{"compound": "alpha-quartz silicon(IV) oxide", "system": "pair made of As substituting for Si and Al substituting for Si, N↑ − N↓ equivalent to 0 μB at q = 0 and 1 μB at q = -1", "method": "HSE06 hybrid DFT", "remark": "one charge is never the lowest (negative U)", "mass-weighted displacement ΔQ between the charge states (0/-1) [amu^½ Å]": 4.87, "largest displacement of an atom between the charge states (0/-1) [Å]": 0.58}